Formula & Space group & Case & Theory & Remark & Result \\
\hline
outward diffusion of O at the Ru(0001) surface & - & the most weakly bound atom of an adsorbed layer of 15.7 O atoms/nm² (9 per cell), with the others left on the surface, from its most stable site up to 2.15 Å deep to that on the surface & rev-vdW-DF2 & not checked against measurements & overall barrier (without zero-point energy) 2.49 eV; zero-point correction to the barrier -0.03 eV; rate prefactor (300 °C) 8.6e+12 s⁻¹ \\
gas-phase abstraction Ti(CH3)2Cp2 + O → Ti(CH2)(CH3)Cp2 + OH & - & - & ωB97X-D3(BJ) & - & C-H distance (reacting bond in the first reactant) 1.10 Å; C-H Mayer bond order (reacting bond in the first reactant) 0.91; Hirshfeld charge on the Ti in the first reactant 0.34 e; Hirshfeld charge on the C at the reaction site in the first reactant -0.28 e \\
a-In2O3 & - & O atom (neighbours In at 2.03 Å (which has 5 O), In at 2.07 Å (6 O), In at 2.17 Å (6 O)), no defects, quench #7, broadening = 1 eV, energy calibrated to expt. ZnO peak & r2SCAN with half a core hole & not checked against measurements; a learned potential made the glass & peak cross-section of the O K-edge absorption (1st of 3 peaks) 1.07 Mb; peak cross-section of the O K-edge absorption (2nd of 3 peaks) 0.92 Mb; peak cross-section of the O K-edge absorption (3rd of 3 peaks) 0.68 Mb \\
monoclinic HfO2 & - & (Mg_Hf + Ti_Hf) complex, charge 0, atom: Ti with 6 O at 1.92 to 2.30 Å, part of the defect & r2SCAN & - & Bader charge of Ti (ground state) 2.29 e \\
4H-SiC & - & (B_Si + Ga_Si) complex, 4H polytype, charge -1, spin 1/2, on the hexagonal site of Si and the hexagonal site of Si, about C1 symmetry, nucleus: C with 1 B at 1.67 Å, 2 Si at 1.89 Å and 1 Ga at 2.15 Å, with the most spin & HSE06 & - & principal ¹³C hyperfine value (smallest in size) -0.65 MHz; principal ¹³C hyperfine value (middle in size) -0.93 MHz; principal ¹³C hyperfine value (largest in size) 111 MHz; core-polarization part of the isotropic ¹³C hyperfine coupling -43.1 MHz \\
α-cristobalite SiO2(101) slab with single (Q3) silanols at a coverage of 4.9 nm⁻² & - & O atom (in C13H17O4Zr; bonded to C and Zr; accepting 2 H bonds from O) of the adsorbed product of the step O-Zr(MeCp)2(OMe)* + O3 → O-Zr(MeCp)(OMe)(MeCpO3)* (earlier: Zr(MeCp)2Me(OMe) binds at O-H and loses Me as CH4), adsorbed at a surface density of 0.61 × 10¹⁴ per cm² & HSE06 ΔSCF on r2SCAN+rVV10 geometries & not checked against measurements; the product may have lower forms & core-level O 1s binding-energy shift (relative to O bonded to C and Zr in gaseous Zr(MeCp)2Me(OMe)) 1.46 eV \\
perovskite superlattice with CaTiO3 and CaZrO3 layered parallel to the (110) plane & - & alternating 1 and 1 cation planes, zero stress & r2SCAN+rVV10 & not checked against measurements & energy relative to 0.5 perovskite CaTiO3 + 0.5 perovskite CaZrO3 91.3 meV per formula unit \\
amorphous In-Ga oxide (In:Ga = 1:1) & - & H atom (neighbours Ga at 1.54 Å (which has 3 O), In at 2.02 Å (6 O); nearest O at 2.27 and 2.38 Å) at an O vacancy with one H 3.2 Å away (charge -1; as H on metal; the missing O was bonded to 1 In and 2 Ga; the metals nearest to the vacant site are In at 1.7 Å, Ga at 1.7 Å, Ga at 2.2 Å, Ga at 2.6 Å and Ga at 3.5 Å) & r2SCAN & such values missed their lab check, which had only other elements; a learned potential made the glass; metals trap two of the electrons, and in HSE06 such forms are almost never as stable as charge +1; includes a lasting rearrangement of the glass & quadrupole coupling C_Q of ²H 0.093 MHz; field-gradient asymmetry η 0.21 \\
zinc-blende InP & - & Sr_In, charge state -1, free-carrier scattering neglected, defect concentration 1 × 10²⁰ cm⁻³ & PBEsol (partly with r2SCAN force constants) + T-matrix and Boltzmann transport & the same calculation in r2SCAN missed its lab check on dopants that give free carriers; the defect's scattering is probably a little low & lattice thermal conductivity at 200 K 23.2 W/(m K); lattice thermal conductivity at 400 K 13.5 W/(m K); lattice thermal conductivity at 600 K 9.43 W/(m K) \\
zinc-blende BN & - & N_i, total spin moment of 1 μB in the 0 charge state and 0 μB in the -1 charge state & DD-r2SCAN & such barriers missed their lab check, and real ones can be far lower & classical capture barrier from the configuration-coordinate curves (electron capture at charge 0) 1.65 eV; Marcus capture barrier (electron capture at charge 0) 1.87 eV \\
zero-bias junction of w-Al0.67Sc0.33N(0001) with Ti-terminated TiN(111) on both sides & - & 8 cation planes thick, ordered alloy with zigzag chains of the rarer cation, rock-salt TiN strained to fit the film, single domain, with 1/3 O added for each outermost cation at its top interface, polarized away from the top interface & spin-polarized r2SCAN+rVV10 on geometries relaxed without spin & the same calculation in HSE06 missed its lab check; the electrode is strained by up to 5.6%; an interface reacted; sensitive to spin; carriers spilled into the film in r2SCAN+rVV10, so barriers and fields reflect a pinned band edge, not the interface & electron barrier (interface that the polarization points away from) -0.11 eV; electron barrier (interface that the polarization points toward) 1.81 eV; hole barrier (interface that the polarization points away from) 3.56 eV; hole barrier (interface that the polarization points toward) 1.64 eV \\
hexagonal La2O3 & P-3m1 & C on O's site, net spin 2 μB at charge +2 and 1 μB at charge +1 & DD-r2SCAN & one charge is never the lowest (negative U); the host also self-traps holes; such barriers missed their lab check, and real ones can be far lower & classical capture barrier from the configuration-coordinate curves (hole capture at charge +1) 1.77 eV; Marcus capture barrier (hole capture at charge +1) 1.43 eV \\
InMe3 adsorbed on fluorinated wurtzite ZnO(0001), with 5.6 bridging F per nm² & - & coverage 0.92 per nm², intact & r2SCAN+rVV10 & not checked against measurements; the slab has an unscreened polarization field; at best metastable, as a reacted form is lower in r2SCAN+rVV10; a bond of the surface opens & adsorption energy (negative if bound) -1.60 eV \\
bilayer of MoSSe (Se-Mo-S from the bottom) over MoSSe (S-Mo-Se from the bottom) along the sliding path from AbA BcB to AbA CaC & - & under a normal load of 1 GPa, stacking sequence read from the bottom, uppercase = anion & LDA & not checked against measurements & energy of a shear domain wall (Frenkel-Kontorova model) 1.196 eV/nm; energy of a tensile domain wall (Frenkel-Kontorova model) 1.912 eV/nm; width of a tensile domain wall (Frenkel-Kontorova model) 5.00 nm \\
Mn substituting for Ti at the coincidence interface of C54 TiSi2(001) with Ti-terminated TiN(111) & - & solute coverage of one atom per 1.38 nm², surface unit cells matched 7:19, relative rotation 4.2°, -3.1% and -3.6% strain on TiN, a < b < c setting & PBEsol & the same calculation in r2SCAN missed its lab check; an idealized interface, with no sites tried inside the TiN; the host has moments that may be an artifact; the interface was relaxed in a higher electronic state; the conductor would break within itself first & Rice-Wang change in the work of separation per solute atom (negative if embrittling) (solute on the TiN fracture surface) 2.24 eV \\
the gas-phase reaction HfEt(OMe)3 → HfH(OMe)3 + C2H4 & - & - & transition-state theory on PBE0-D3(BJ) & not checked against measurements & log10 of the high-pressure rate constant in s⁻¹ (300 °C) -1.3; log10 of the high-pressure rate constant in s⁻¹ (400 °C) 0.8 \\
the aqueous cleavage of the Si-N bond of SiF3-NHSiH3 (a cluster model of silicon nitride) by HF2⁻ & - & 2 further explicit waters, etchant at 1 mol/L, associative path & PBE0-D3(BJ)/SMD//B3LYP-D4 & this method missed its lab check; in ωB97M-V/SMD it lies below a neighboring minimum, so is no barrier from that side & Gibbs energy of the second transition state relative to the separated reactants (H transfer, 25 °C) -7.6 kJ/mol; Gibbs energy of the third transition state relative to the separated reactants (Si-O forms and H transfer, 25 °C) 1.4 kJ/mol \\
InAs & F-43m & (111)[11-2] shear with a fixed superimposed hydrostatic pressure of 4 GPa, other stresses relaxed to their hydrostatic values, stress and strain in excess of the hydrostatic preload & RPBE & not checked against measurements & ideal shear strength (first peak of the true stress) 2.73 GPa; engineering shear strain at the peak stress 31.5 % \\
Mo(110) with one threefold-site O atom per two top-layer Mo atoms (2×1 periodicity) & - & O atom (bonded to C and Si, and to Mo of the surface; one of 2 alike) of intact adsorbed Si(OEt)4, adsorbed at a surface density of 0.89 × 10¹⁴ per cm² & RPBE ΔSCF on r2SCAN+rVV10 geometries & its lab check passed, but had no case like this; at best metastable, as a reacted form is lower & core-level O 1s binding energy (from the Fermi level, calibrated to one measured line) 532.69 eV \\
aqueous reaction of the F⁻ ion with BF2-OSi(OH)3 (a cluster representing borosilicate glass) that breaks the B-O bond & - & associative pathway, 3 additional explicit waters, etchant concentration 1 mol/L & ωB97M-V/SMD//B3LYP-D4 & this method missed its lab check & Gibbs energy of the intermediate relative to the separated reactants (adduct, 25 °C) -48.5 kJ/mol \\
Zr(NEtMe)4 adsorbed on a free monolayer of WS2 & - & coverage 0.72 per nm², intact & r2SCAN+rVV10 & - & shortest nonbonded distance from adsorbate H to surface S 2.79 Å; largest change in Zr-N bond length on adsorption 0.017 Å; largest change in C-H bond length on adsorption 0.010 Å \\
β-Si3N4(0001) with 6.0 NH2 and 6.0 NH per nm² & - & band of the rock of NH2 bonded to Si (mixed with the Si-N stretch of NH bonded to Hf and Si; the lower in wavenumber of 2 such; one mode per cell) at the reacting site after the step N-H* + HfCp(NMe2)3 → N-Hf(C5H5)(NMe2)2* + HNMe2, 1.5 nm² cell & PBEsol & not checked against measurements; the product may have lower forms & infrared intensity (per cell, field normal to the surface) 110 km/mol \\
AlAs & F-43m & substitutional Fe on the Al site at the Al-core 30° Shockley partial, Burgers vector 1/6⟨112⟩, line along ⟨110⟩, glide plane (111), core structure: glide set, with its core atoms paired along the line, one defect per 16.1 Å of line & HSE06 on r2SCAN geometries & the same calculation in r2SCAN missed its lab check in Si & binding energy to the dislocation (positive if they attract, charge 0) 0.63 eV \\
zinc-blende GaP & F-43m & Au on Ga's site, charge +1, spin 3/2, about Td symmetry, nucleus: P with 3 Ga at 2.36 to 2.37 Å and 1 Au at 2.42 Å, 2.42 Å from the atom with the most spin, mean of 4 alike & DD-PBE0 on HSE06 geometries & the ground state is unsure & net spin on the atom (in its Voronoi cell) 0.310 electrons \\
α-Al2O3 & - & Ir_Al, charge +1, spin 1/2, about C3 symmetry, nucleus: Al with 6 O at 1.83 to 2.01 Å, 2.85 Å from the atom with the most spin, mean of 3 alike & r2SCAN on HSE06 geometries & the isotropic part lacks core polarization & isotropic ²⁷Al hyperfine coupling a 5.99 MHz; axial ²⁷Al hyperfine coupling b (A∥ = a + 2b) 0.91 MHz \\
clean Au(111) surface & - & etch step SF6(g) → F (on 2 Au) + SF5 (on 2 Au), where the SF5 is held only through its F, with no bond from its S to the surface (SF6 breaking its S-F bond), lateral cell area of 1.16 nm² & r2SCAN+rVV10 & the saddle covers only a later part of the step; the saddle may be that of another motion & Bader charge of the reacting S atom at the transition state 2.60 e; Bader charge of the reacting F atom at the transition state -0.65 e \\
bare Si(001)-2×1 & - & band of the antisymmetric deformation of CH3 bonded to Si (2 modes per cell) at the reacting site after the step SiH3CH3(g) → SiH2CH3* + H* (at neighbouring atoms of two dimers in one row (bare Ge and bare Ge)), lateral cell size 2.4 nm² & r2SCAN+rVV10 & not checked against measurements; the product may have lower forms & infrared intensity (per cell, field normal to the surface) 0.1 km/mol \\
amorphous InGaZnO4 & - & O atom (bonded to 3 In and 1 Ga; 3.69 Å from the defect) at an O vacancy holding one H (charge -1; as H on metal; the missing O was bonded to 1 In and 2 Ga; nearest metals Ga at 1.7 Å, Ga at 1.8 Å, In at 2.4 Å, Zn at 2.8 Å and Zn at 3.2 Å) & HSE06 on r2SCAN geometries & such values missed their lab check; a learned potential made the glass; metals trap two of the electrons, and in HSE06 such forms are almost never as stable as charge +1 & quadrupole coupling C_Q of ¹⁷O 3.89 MHz \\
aqueous cleavage of the Si-N bond of the silicon oxynitride cluster model Si(OSiH3)2(NH2)-NHSiH3 by HF with H3PO4 & - & microsolvated by 3 additional H2O, c(preassociated etchant) = 1 mol/L, associative path & ωB97M-V/C-PCM//B3LYP-D4 & this method missed its lab check; in ωB97M-V/SMD it lies below a neighboring minimum, so is no barrier from that side & Gibbs energy of the sixth transition state relative to the separated reactants (H transfer, 25 °C) -37.4 kJ/mol \\
amorphous indium-zinc oxide (1:5 In:Zn) & - & O atom (bonded to 1 In and 2 Zn; 1.55 Å from the defect) at interstitial H (charge -1; as a hydroxyl; nearest metals Zn at 2.4 Å, Zn at 2.6 Å, Zn at 2.7 Å, Zn at 2.9 Å and Zn at 3.0 Å) & HSE06 on r2SCAN geometries & such values missed their lab check; a learned potential made the glass; it may ionize in a larger cell; metals trap two of the electrons, and in HSE06 such forms are almost never as stable as charge +1 & quadrupole coupling C_Q of ¹⁷O 3.13 MHz \\
bcc W Σ5 (310)[001] symmetrical tilt grain boundary containing O & - & interstitial dopant, areal concentration 6.3×10¹⁸ m⁻² & r2SCAN + Landauer transport & this method missed its lab check on pure metals' clean boundaries; the solute changed the boundary's structure; may not be converged & specific resistance added to the clean boundary's 0.94 fΩ m²; specific resistance 2.07 fΩ m²; mean electron reflection probability 64.3 %; Landauer conductance per area 0.3106 ×10¹⁵ S/m² \\
VSi2 & P6_222 & isolated [0001] nanowire with a diameter of 0.95 nm, made, modeled as a periodic V12Si24 cell of 36 atoms & r2SCAN & this method missed its lab check on elements' work functions; magnetic here, unlike the bulk, perhaps spuriously & work function 4.41 eV \\